Computed values

Y2FeAl5Ga (I4mm) | LDA | density of states within about 0.4 eV of the Fermi energy: 0.549 states/eV per atom | MCA energy (positive for easy-axis anisotropy): 0.000 meV per atom | magnetocrystalline anisotropy constant K (K > 0 for an easy axis): 0.001 MJ/m³
RhSeI (#11) | SG4 (remark: doubtful: it includes the strain energy of another functional's geometry) | E_f: -0.42 eV/atom
Co2Pt, (110)-oriented slab, about 7 Å thick ({100} on the underlying cubic axes), with Ni for the outermost Co | BEEF-vdW | calculated band-gap energy: 0.00 eV
LiCl (#194), (10-10)-oriented surface, 12.3 Å film | r²SCAN | specific surface energy: 0.33 J/m2
Fe2PtNi (#139), (100)-oriented surface, 3.6 Å film | HSE06 | calculated band-gap energy: 0.00 eV
Cs2AuBr7 (#139), (100)-oriented surface, 15.9 Å film | PBEsol | ionization energy: 6.21 eV
Au2Zn3Sn2 (#194) | HSE06 | density of states within about 0.4 eV of the Fermi energy: 0.296 states/eV per atom
RuIrNi2Al4 (#166), neutral Ir vacancy defect (Vac(Ir)), 32-atom cell | r²SCAN | density of states within about 0.4 eV of the Fermi energy: 0.386 states/eV per atom
Zr4CSb2As, (11-20)-oriented slab, about 7 Å thick, with P for the outermost Sb | r²SCAN | density of states within about 0.2 eV of the Fermi energy: 0.629 states/eV per atom
SrCaCu2F8 (I-4), In substituting for Cu (site 2 of 2), 1 in 8 | DD-r2SCANH (remark: doubtful) | calculated largest gap near E_F: 4.527 eV
CrMn2Co (Fm-3m), Zn substituting for Co, 1 in 8 | r²SCAN (remark: doubtful) | lattice parameter a: 5.910 angstrom | average distance from the dopant site to its 8 nearest neighbors: 2.595 angstrom | per-atom volume change ΔV/V_0: 1.527 %
KNaMnH6 (#216) | PBEsol | volume per atom: 12.8 A^3/atom
double perovskite Ca2NiWO6, (010)-oriented surface, 8.3 Å film | r2SCAN+rVV10 | net magnetization: 0.20 Bohr magnetons per atom
ordered InAs0.25Sb0.75 (#2), neutral In-on-Sb antisite defect (In(Sb)) (site 2 of 2), 32-atom cell | r²SCAN | density of states within about 0.4 eV of the Fermi energy: 0.462 states/eV per atom
FeCo5 (#123), (110)-oriented surface, 10.4 Å film | PBEsol+DMFT | largest screened d-shell local moment in the paramagnetic phase: 2.678 μB | largest instantaneous d-shell moment m_inst: 2.849 μB
brownmillerite Ca2Al2O5, substitutional Se on the O site (Se(O)) (site 3 of 3), 1 in 20 | HSE06 | calculated largest gap near E_F: 4.995 eV | calculated ε(lowest unoccupied) − ε(highest occupied): 4.995 eV